| compound | system | method | remark | result |
|---|---|---|---|---|
| α-cristobalite SiO2 (101) with silanol number α_OH = 4.9 nm⁻² (single silanols) | C atom (in C4H12NSi; bonded to 3 H and N; one of 2 alike) of the adsorbed product of the step O-H* + SiMe2(NMe2)2 → O-SiMe2(NMe2)* + HNMe2, adsorption density 0.61 nm⁻² | r2SCAN ΔSCF on r2SCAN+rVV10 geometries | not checked against measurements; the product may have lower forms | core-level C 1s binding-energy shift (relative to C bonded to 3 H and N in gaseous SiMe2(NMe2)2) 0.25 eV; initial-state part of the C 1s shift (relative to C bonded to 3 H and N in gaseous SiMe2(NMe2)2) 0.86 eV; final-state (screening) part of the C 1s shift (relative to C bonded to 3 H and N in gaseous SiMe2(NMe2)2) -0.61 eV |
| pristine molybdenum (110) substrate | C atom (in C6H18HfN3; bonded to 3 H and N; C-N 1.47 Å; one of 5 alike) of the adsorbed product of the step Hf(NMe2)4 → Hf(NMe2)3* + NMe2*, adsorption density 0.89 nm⁻² | PBEsol ΔSCF on r2SCAN+rVV10 geometries | not checked against measurements; the product may have lower forms | core-level C 1s binding-energy shift (relative to C bonded to 3 H and N in gaseous Hf(NMe2)4, after adding the adsorbate-free surface's work function) -0.70 eV |
| bare Si(100), with buckled dimers (p(2×2)) | C atom (in C3H9Si; bonded to 3 H and Si; one of 3 alike) of reacted SiMe3(OH) (split into C3H9Si (on Si) and OH (on Si)), coverage 0.85 per nm² | PBEsol ΔSCF on r2SCAN+rVV10 geometries | not checked against measurements; other products may be lower | core-level C 1s binding-energy shift (relative to C bonded to 3 H and Si in gaseous SiMe3(OH)) -0.83 eV |
| Ru(0001), with a quarter layer of O in hcp hollows (2×2) | C atom (bonded to 2 C and S) of intact adsorbed PhSH, coverage 0.99 per nm² | PBEsol ΔSCF on r2SCAN+rVV10 geometries | not checked against measurements; at best metastable, as a reacted form is lower | core-level C 1s binding-energy shift (relative to C bonded to 2 C and S in gaseous PhSH, after adding the adsorbate-free surface's work function) -1.17 eV |